Calculated properties

Calculations on BEt3 adsorbed on hydroxylated α-Al2O3(0001), with 15.3 bridging OH per nm² (undissociated, 0.73 molecules/nm²) with r2SCAN+rVV10 yield a net Bader charge of the adsorbate of 0.00 e and a vacuum energy level shift on adsorption of 0.01 eV. Calculations on WCl6/α-cristobalite SiO2(101), single-silanol density 4.9 nm⁻² (undissociated, 0.61 molecules/nm²) with r2SCAN+rVV10 yield a net Bader charge of the adsorbate of 0.01 e and a vacuum energy level shift on adsorption of -0.14 eV. With r2SCAN+rVV10, we obtain for Hf(OEt)4 adsorbed on Ru(0001), with a full layer of H in fcc hollows (undissociated, 0.63 molecules/nm²) (remark: at best metastable, as a reacted form is lower in r2SCAN+rVV10) a net Bader charge of the adsorbate of -0.01 e and an adsorbate-induced work function change of -0.66 eV. Calculations on adsorbed cyclo[CH2CH2CH2CH2CH2CH] on the Al-terminated RuAl(100) surface with rev-vdW-DF2 yield a net Bader charge of the adsorbate of -0.82 e, a ΔΦ_ads at an area of 1.07 nm² per adsorbate of 0.16 eV and a harmonic ν_max of the adsorbate of 2961 cm-1. With rev-vdW-DF2, we obtain for additional Cl adatom on Mo(110) already carrying 7.1 Cl atoms/nm² (in-plane cell area 1.12 nm²) (remark: the layer rearranges into a higher form than its reference, and a lower one may exist) a net Bader charge of the adsorbate of -0.57 e, a change in work function due to adsorption of -0.04 eV and a harmonic ν_max of the adsorbate of 248 cm-1. With rev-vdW-DF2, we obtain for atomic hydrogen adsorbed on rhodium (111) with fluorine preadsorbed at 13.9 atoms/nm² (in-plane cell area 1.01 nm²) (remark: an adsorbed atom has sunk below the surface) a net Bader charge of the adsorbate of -0.09 e, a change in work function due to adsorption of -0.01 eV and a harmonic ν_max of the adsorbate of 806 cm-1. Calculations on Cp adsorbed on Al-terminated θ-CuAl2(001) with rev-vdW-DF2 yield a net Bader charge of the adsorbate of -0.69 e, a ΔΦ_ads at an area of 1.46 nm² per adsorbate of -0.16 eV and a harmonic ν_max of the adsorbate of 3126 cm-1. With r2SCAN+rVV10, we obtain for O3 adsorbed on the β-Si3N4(0001) surface bearing 6.0 F and 6.0 NH groups per nm² (undissociated, 0.67 molecules/nm²) (remark: the gap nearly closes, so it's sensitive to the cell and method) a net Bader charge of the adsorbate of -0.06 e and a vacuum energy level shift on adsorption of -0.04 eV. Calculations on tricarbonyl(2,3-dimethylbutadiene)ruthenium adsorbed on hydroxylated anatase TiO2(001), with 4.7 terminal OH per nm² (undissociated, 0.78 molecules/nm²) with r2SCAN+rVV10 (remark: the real surface's reconstruction is left out) yield a net Bader charge of the adsorbate of 0.01 e and a vacuum energy level shift on adsorption of -0.10 eV. With r2SCAN+rVV10, we obtain for butanal adsorbed on Si(100)-(2×1), with one H on each dimer atom (undissociated, 0.85 molecules/nm²) (remark: at best metastable, as a reacted form is lower in r2SCAN+rVV10) a net Bader charge of the adsorbate of -0.03 e and a vacuum energy level shift on adsorption of -0.60 eV. Calculations on trisilylamine adsorbed on bare TiN(111), ending in Ti (undissociated, 1.08 molecules/nm²) with r2SCAN+rVV10 (remark: may include a change of the slab's magnetic state; the slab's magnetism is unchecked; the slab's magnetism is probably much exaggerated; at best metastable, as a reacted form is lower in r2SCAN+rVV10) yield a net Bader charge of the adsorbate of -3.07 e, an adsorbate-induced work function change of -0.02 eV and an absolute net spin population of the adsorbate from Hirshfeld analysis of 0.10 μ_B. With rev-vdW-DF2, we obtain for CH3CH2C on the Al/Sc-terminated (111) surface of Al3Sc a net Bader charge of the adsorbate of -1.80 e, a ΔΦ_ads at an area of 1.16 nm² per adsorbate of -0.17 eV and a harmonic ν_max of the adsorbate of 3013 cm-1. Calculations on Ga(NMe2)3 adsorbed on bare bixbyite In2O3(111) (undissociated, 0.56 molecules/nm²) with r2SCAN+rVV10 (remark: the gap nearly closes, so it's sensitive to the cell and method) yield a net Bader charge of the adsorbate of 0.14 e and a vacuum energy level shift on adsorption of -0.53 eV. Calculations on Si2Cl6 adsorbed on Ir(111), with a quarter layer of O in fcc hollows (2×2) (coverage 0.98 per nm², intact) with r2SCAN+rVV10 (remark: at best metastable, as a reacted form is lower in r2SCAN+rVV10) yield a net Bader charge of the adsorbate of 0.06 e and an adsorbate-induced work function change of -0.46 eV.